Computed values

NiAg3, (111) film, about 9 Å thick, with Pt for the outermost Ag by WC -> mean density of states in a window of roughly ±0.2 eV centred on E<sub>F</sub> 1.185 states/eV per atom, spin polarization near the Fermi level -61.08 %, maximum atom-resolved spin moment 0.605 μB